First-principles data

methylated amorphous SiO₂ as a model for SiOCH, with 2.8 Si–CH₃ nm⁻² and 1.4 OH nm⁻², dimethylamine adsorbed on a full inhibitor layer of (dimethylamino)trimethylsilane (bound by SiMe3(NMe2) + H* → SiC3H9* + C2H7N; 0.7 per nm²), 1.45 nm² cell by HSE06-D3(BJ)//r2SCAN+rVV10 (remark: r2SCAN+rVV10 missed its lab check on layers' densities and losses; one patch of a glass that a learned potential made; the slab may have a lower form) -> molecular adsorption energy (negative if bound) -0.38 eV
amorphous HfO₂ with 6.7×10¹⁴ OH/cm², reaction Hf(NO3)4 → Hf(NO3)3* + NO3* at a full inhibitor layer of (dimethylamino)trimethylsilane (bound by SiMe3(NMe2) + H* → SiC3H9* + C2H7N; 2.5 per nm²), 1.19 nm² cell by r2SCAN+rVV10 (remark: not checked against measurements; one patch of a glass that a learned potential made; the top may be a constrained point on the way into the layer; the top of the way in, as none of the reaction's own was located) -> transition-state energy (relative to the separated reactants) -0.19 eV, shift of the transition-state energy by the inhibitor (inhibited less uninhibited surface, each at its best site) 2.09 eV
bare Cu(111) surface, reaction [C4H10O3P]* + HfI4 → I* + [C4H10O3P]HfI3* at a full inhibitor layer of butylphosphonic acid (bound by BuPO3H2 → PC4H10O3* + ½ H2; 5.4 per nm²), less one molecule per cell,, 1.48 nm² cell by optB88-vdW//r2SCAN+rVV10 (remark: not checked against measurements; the reference layer relaxed to a lower form) -> reaction energy (from the separated reactants to the adsorbed products) -0.33 eV
a-Si₃N₄ surface bearing 4.3 NH₂ groups and 4.3 NH groups per nm², reaction [C6H5O]* + HfCl4 → Cl* + [C6H5O]HfCl3 at a full inhibitor layer of phenol (bound by phenol → C6H5O* + H*; 1.7 per nm²), less one molecule per cell,, 1.16 nm² cell, gas at 10 Pa by transition-state theory on r2SCAN+rVV10 (remark: not checked against measurements; an unconfirmed saddle; its edge-sharing tetrahedra may be unusually reactive; one patch of a glass that a learned potential made; the slab has a lower form; with estimated vibrations) -> log10 of the prefactor of the reaction from the adsorbed state in s⁻¹ (250 °C) 13.1, log10 of the rate constant of the reaction from the adsorbed state in s⁻¹ (250 °C) -9.0
Si(110), with one H on each top Si atom, reaction Ru(dmbd)(CO)3 → Ru(dmbd)(CO)2* + CO (Ru(dmbd)(CO)3 = tricarbonyl(2,3-dimethylbutadiene)ruthenium), 1.25 nm² cell by HSE06-D3(BJ)//r2SCAN+rVV10 (remark: not checked against measurements) -> reaction energy (from the separated reactants to the adsorbed products) 0.51 eV, reaction energy (from the separated reactants to the separated products) 0.68 eV, desorption energy of the gaseous product 0.17 eV
bare Ru(0001) surface, reaction [C4H9S]* + AlH3(NMe3) → H* + [C4H9S]AlH2(NMe3)* (AlH3(NMe3) = trihydrido(trimethylamine)aluminium) at a full inhibitor layer of butanethiol (bound by BuSH → C4H9S* + ½ H2; 5.7 per nm²), less one molecule per cell,, 1.57 nm² cell, gas at 10 Pa by transition-state theory on rev-vdW-DF2//r2SCAN+rVV10 (remark: not checked against measurements; a higher saddle may lie on the way; an upper limit; other bonds change too; with estimated vibrations) -> log10 of the net rate per site in s⁻¹, ignoring competing reactions (150 °C) 4.4, log10 of the net rate per site in s⁻¹, ignoring competing reactions (250 °C) 4.4, log10 of the net rate per site in s⁻¹, ignoring competing reactions (350 °C) 3.9
amorphous MoO₃, OH coverage 4.1 nm⁻² (native MoOx model), reaction O-H* + MoCl5 → O-MoCl4* + HCl at a full inhibitor layer of pyridine (bound by pyridine → C5H4N* + H*; 2.0 per nm²), 1.46 nm² cell by r2SCAN+rVV10 (remark: not checked against measurements; a structure isn't fully relaxed; one patch of a glass that a learned potential made) -> reaction energy (from the separated reactants to the separated products) -1.23 eV
bare W(110) surface, reaction MoCp2H2 → C10H11Mo* + H* (by C-H scission; MoCp2H2 = bis(cyclopentadienyl)dihydridomolybdenum) at a full inhibitor layer of aniline (bound by aniline → C6H6N* + ½ H2; 2.7 per nm²), 1.48 nm² cell, gas at 10 Pa by transition-state theory on rev-vdW-DF2//r2SCAN+rVV10 (remark: not checked against measurements; an unconfirmed saddle; the inhibitors move aside, over an unknown barrier; with estimated vibrations) -> log10 of the rate constant of the reaction from the adsorbed state in s⁻¹ (250 °C) 0.8